Simulation summary

| Formula | Symmetry | Case | Theory | Remark | Result |
|---|---|---|---|---|---|
| amorphous In-Ga mixed oxide with a molar In-to-Ga ratio of 1:2 | - | Ga atom (bonded to 5 O; 3.30 Å from the defect) at an O vacancy (charge +2; the missing O was bonded to 2 In and 1 Ga; nearest metals In at 2.1 Å, Ga at 2.2 Å, In at 2.5 Å, In at 2.9 Å and In at 3.1 Å) | r2SCAN meta-GGA | such values missed their lab check; a learned potential made the glass; includes a lasting rearrangement of the glass | quadrupole coupling C_Q of ⁷¹Ga 20.2 MHz; field-gradient asymmetry η 0.29 |
| a-In–Ga–Zn–O with cation ratio In:Ga:Zn = 2:1:2 | - | O atom (bonded to 1 In, 2 Ga and 1 Zn; 2.92 Å from the defect) at an O vacancy holding one H (charge +1; as H on metal; the missing O was bonded to 1 In, 1 Ga and 1 Zn; nearest metals Ga at 1.7 Å, In at 2.3 Å, Zn at 2.4 Å, In at 3.3 Å and Zn at 3.3 Å) | LAK on r2SCAN geometries | such values missed their lab check; a learned potential made the glass | quadrupole coupling C_Q of ¹⁷O 1.16 MHz |
| HfO₂ with an interfacial layer of SiO₂ on Si₀.₇₅Ge₀.₂₅(001) strained to match silicon | - | O atom (bonded to 2 Si at 1.65 to 1.66 Å with an angle of 142°; 2.1 Å from the defect's centre; 0.1 Å into the Si0.75Ge0.25 from the Si0.75Ge0.25/SiO2 interface at the channel's upper face) at a Si dangling bond (backed by one Ge, one O and one Si) with added F (charge 0; 0.2 Å into the Si0.75Ge0.25 from the Si0.75Ge0.25/SiO2 interface at the channel's upper face) in a stack | r2SCAN ΔSCF on HSE06 geometries | atoms' shifts narrowly missed their lab check; one small model of the interface; the alloy is an ordered stand-in | core-level O 1s binding-energy shift (relative to the same atom without the defect) 0.17 eV |
| oxygen interstitial (O_i) in the vicinity of the monolayer MoS₂/a-SiO₂ interface | - | 0.1 Å into the monolayer MoS2 from interface 1, bonded to 1 S at charge 0, bonded to 1 S at charge -2 | r2SCAN+rVV10 | one site in one model; includes a wider rearrangement of the stack; not converged with the cell's size; a charge may be bound only by the small cell; the same calculation in HSE06 missed its lab check | effective correlation energy U (charge -1) 0.09 eV |
| solid Cr(C6H9)(C5H5)(CO)2 (C6H9 has SMILES C1=CCCC[CH-]1) | - | molecular crystal, space group P21/c, 4 formula units per primitive cell | rev-vdW-DF2 | this method missed its lab check on differences between like compounds | change in zero-point energy on sublimation -3.3 kJ/mol |
| amorphous InGaZnO₄ with a surface OH density of 6.9 nm⁻² | - | band of the symmetric C-H stretch of CH3 bonded to Si (3 modes per cell) at the reacting site after the step O-H* + SiMe3(NMe2) → O-SiMe3* + HNMe2, cell area 1.2 nm² | r2SCAN+rVV10 | such values missed their lab check in r2SCAN+rVV10; one small patch, and a learned potential made the glass; the product may have lower forms | harmonic wavenumber (intensity-weighted mean) 2991 cm-1; anharmonic wavenumber (Morse estimate) 2863 cm-1; harmonic wavenumber with D in place of H 2151 cm-1 |
| aqueous-phase reaction between SiF₃(SiH₂SiH₃) and H₂O₂ forming SiF₃(OSiH₂SiH₃) and H₂O | - | pure water as a continuum only, non-dissociated solutes at 1 mol/L | LC-ωPBE-D3(BJ)/SMD//B3LYP-D4 | checked against only a few measurements | Gibbs energy of reaction at 25 °C -514.8 kJ/mol |
| copper | Fm3̄m | ordered alloy formed by replacing 1 out of every 16 Cu atoms with Pd, neutral Cu₁₅Pd cell of space group Im-3m, uniaxial tension along [110], other stress components relaxed | DFT (PBEsol) | - | true tensile stress (at 10% tensile strain) 4.90 GPa |
| amorphous Ga-Zn mixed oxide with a molar Ga-to-Zn ratio of 2:1 | - | O atom (bonded to 3 Ga and 1 Zn; 3.75 Å from the defect) at interstitial H (charge -1; as a hydroxyl; nearest metals Ga at 2.5 Å, Zn at 2.5 Å, Zn at 2.5 Å, Zn at 2.6 Å and Ga at 2.7 Å) | r2SCAN meta-GGA | such values missed their lab check; a learned potential made the glass; metals trap two of the electrons; includes a lasting rearrangement of the glass | quadrupole coupling C_Q of ¹⁷O -2.42 MHz; field-gradient asymmetry η 0.82 |
| extra Sn atom in phosphosilicate glass with one P to eight Si | - | mean of per-cell minimum-energy sites | DD-PBE0 on r2SCAN geometries | not checked against measurements; the glass is a bond-switching model | transition level above valence band (+2/+1) 5.33 eV; transition level above valence band (+1/0) 5.36 eV |
| monoclinic zirconium(IV) oxide | P2₁/c | Tc_{Zr}, charge -1, spin 1, about C1 symmetry, nucleus: O with 3 Zr at 2.09 to 2.16 Å, 2.71 Å from the atom with the most spin | DD-PBE0 on HSE06 geometries | - | isotropic ¹⁷O hyperfine coupling a -13.1 MHz; axial ¹⁷O hyperfine coupling b (A∥ = a + 2b) -2.64 MHz; quadrupole coupling eQVzz/h of ¹⁷O 1.48 MHz; net spin on the atom (in its Voronoi cell) 0.040 electrons |
| amorphous In-Zn mixed oxide with a molar In-to-Zn ratio of 5:1 | - | O atom (neighbours In at 2.09 Å (which has 5 O), In at 2.21 Å (5 O), In at 2.25 Å (5 O), In at 2.29 Å (6 O); 2.47 Å from the defect) at an O vacancy with one H 3.4 Å away (charge -1; as H on metal; the missing O was bonded to 3 In and 1 Zn; the metals nearest to the vacant site are In at 1.7 Å, In at 2.0 Å, In at 2.4 Å, In at 2.5 Å and Zn at 3.7 Å) | HSE06 on r2SCAN geometries | such values missed their lab check; a learned potential made the glass; the structure isn't a minimum in HSE06; it may ionize in a larger cell; metals trap two of the electrons, and in HSE06 such forms are almost never as stable as charge +1; the sign means little, as η is near 1 | quadrupole coupling C_Q of ¹⁷O -0.89 MHz; field-gradient asymmetry η 0.91 |
| the gas-phase protolysis Sn(CH3)I3 + HI → SnI4 + CH4 | - | - | ωB97X-D3(BJ) | - | Sn-C distance (reacting bond in the first reactant) 2.11 Å; Sn-C Mayer bond order (reacting bond in the first reactant) 1.08; Hirshfeld charge on the Sn in the first reactant 0.36 e; H-I distance (reacting bond in the second reactant) 1.61 Å; H-I Mayer bond order (reacting bond in the second reactant) 0.99 |
| a-In–Ga–Zn–O with cation ratio In:Ga:Zn = 2:1:1 | - | Ga atom (with a share of the trapped electrons; neighbours O at 1.88, 2.01, 2.02 and 2.04 Å; nearest metal Ga at 2.64 Å; 1.94 Å from the defect) at an O vacancy with one H 2.1 Å away (charge -1; as H on metal; the missing O was bonded to 2 Ga and 1 Zn; the metals nearest to the vacant site are Ga at 1.6 Å, Zn at 1.9 Å, Ga at 1.9 Å, Ga at 2.7 Å and Zn at 3.4 Å) | LAK on r2SCAN geometries | such values missed their lab check; a learned potential made the glass; it may ionize in a larger cell; metals trap two of the electrons, and in HSE06 such forms are almost never as stable as charge +1 | quadrupole coupling C_Q of ⁷¹Ga 20.7 MHz; field-gradient asymmetry η 0.88 |
| α-aluminum(III) oxide | - | Cd_{Al}, charge +1, spin 1, about C3 symmetry, nucleus: O with 3 Al at 1.88 to 2.01 Å and 1 Cd at 2.15 Å, with the most spin, mean of 3 alike | PBEsol on HSE06 geometries | - | isotropic ¹⁷O hyperfine coupling a -10.2 MHz; axial ¹⁷O hyperfine coupling b (A∥ = a + 2b) -19.1 MHz; quadrupole coupling eQVzz/h of ¹⁷O -3.54 MHz; net spin on the atom (in its Voronoi cell) 0.234 electrons |
| monoclinic HfO2 | P21/c | La on Hf's site next to a vacancy of O, in its lowest form at each charge | HSE06 hybrid DFT | not checked against measurements | change in formation energy at a hydrostatic volume change of -1.5% (charge +1, Fermi level at the valence band top) 145 meV; change in formation energy at a hydrostatic volume change of +1.5% (charge +1, Fermi level at the valence band top) -177 meV; change in formation energy at -2% biaxial strain in the (001) plane (charge +1, Fermi level at the valence band top) 195 meV; change in formation energy at +2% biaxial strain in the (001) plane (charge +1, Fermi level at the valence band top) -306 meV; change in formation energy at -1% strain under uniaxial stress along [100] (charge +1, Fermi level at the valence band top) -1 meV; change in formation energy at +1% strain under uniaxial stress along [100] (charge +1, Fermi level at the valence band top) -14 meV |
| Si(100)-(2×1), with one H on each dimer atom | - | etch step H2O2(g) → H2O (near the surface, with no covalent bond to it) + O (on the site's neighbour Si and a further Si), with the surface's Si-Si and P-Si parted (the first reaction of H2O2 near the Si-Si back bond of (*Si)2(*SiH)SiH; doped with P; P in place of a subsurface Si, two bonds from the site), 1.18 nm² cell | HSE06-D3(BJ)//r2SCAN+rVV10 | for very heavy doping, and the dopant's effect is uncertain by about 0.1 eV; its k-points omit Γ, so the gap may be too wide | calculated gap of the thin slab with its surface states (with the products adsorbed) 1.04 eV |
| solid Lu(C5Me5)2(allyl) | - | molecular crystal, space group I-4, 4 formula units per primitive cell | PBE0-D4//rev-vdW-DF2 | the same calculation in rev-vdW-DF2 missed its lab check on differences between like compounds | static sublimation energy (no vibrations) 104.7 kJ/mol; sublimation enthalpy at 298 K (estimated as the static energy minus 2RT) 99.8 kJ/mol; D4 dispersion part of the static sublimation energy 120.5 kJ/mol |
| ligand redistribution NbH₃F₂(g) + SiH₄(g) → NbH₄F(g) + SiH₃F(g) | - | - | transition-state theory with Eckart tunneling on ωB97M-V//ωB97X-D3(BJ) | not checked against measurements | log10 of the rate constant in cm³ molecule⁻¹ s⁻¹ (100 °C, high-pressure limit) -26.4; log10 of the rate constant in cm³ molecule⁻¹ s⁻¹ (200 °C, high-pressure limit) -23.7; log10 of the rate constant in cm³ molecule⁻¹ s⁻¹ (300 °C, high-pressure limit) -21.9; log10 of the rate constant in cm³ molecule⁻¹ s⁻¹ (400 °C, high-pressure limit) -20.6 |
| Ni2Al3 | P-3m1 | S migration by the interstitial mechanism, at rest S takes a site of Ni and pushes that atom out, at the highest saddle for diffusion in three dimensions, S next to 5 Al, host Ni displaced off the lattice sites | r2SCAN meta-GGA | - | Bader charge of S -1.89 e; Bader volume of S 23.0 Å³ |
| wurtzite zinc monoxide | P6₃mc | Ga_{Zn}-N_{O} pair, charge +1, spin 1/2, about Cs symmetry, nucleus: Ga with 3 O at 1.87 to 1.88 Å and 1 N at 1.89 Å, part of the defect, 1.89 Å from the atom with the most spin | HSE06 hybrid DFT | the isotropic part lacks core polarization | principal ⁶⁹Ga hyperfine value (smallest in size) -110 MHz; principal ⁶⁹Ga hyperfine value (middle in size) -117 MHz; principal ⁶⁹Ga hyperfine value (largest in size) -118 MHz |
| Cl_O defect in a-Ga-Zn-O (Ga/Zn = 5/1) | - | on a threefold-coordinated O site with Ga (1.81, 1.92 Å) and Zn (2.02 Å) neighbors in the pristine host | r2SCAN meta-GGA | a learned potential made the glass; not checked against measurements; one site in one model | reaction energy of filling the O vacancy (negative if favourable) (from ½Cl2, charge 0 when empty and +1 when filled, Fermi level at the conduction band minimum) -1.22 eV; reaction energy of filling the O vacancy (negative if favourable) (from ½Cl2, charge +2 when empty and +1 when filled, Fermi level at the conduction band minimum) -2.01 eV |
| gas-phase ligand exchange PtH2(MeCp)(CH3) + SiH4 → PtH3(MeCp) + SiH3CH3 | - | - | ωB97M-V//ωB97X-D3(BJ) | not checked against measurements | reaction enthalpy at 298 K -65.8 kJ/mol; Gibbs energy of reaction at 100 °C and 1 bar -72.5 kJ/mol; Gibbs energy of reaction at 200 °C and 1 bar -74.7 kJ/mol; Gibbs energy of reaction at 300 °C and 1 bar -77.0 kJ/mol; Gibbs energy of reaction at 400 °C and 1 bar -79.3 kJ/mol |
| wet chemical oxidation of the Si-Si bond in silicon (cluster model Si(SiH₃)F₂-SiH₃) by aqueous HO₂⁻ | - | 4 additional explicit water molecules, 1 M etchant, stepwise oxidation | LC-ωPBE-D3(BJ)/SMD//B3LYP-D4 | this method missed its lab check; the change with temperature is unreliable; a deeper minimum may come first, from which it would be higher | log10 of the Eyring rate per bond in s⁻¹ (80 °C, 1 mol/L of etchant) 5.5 |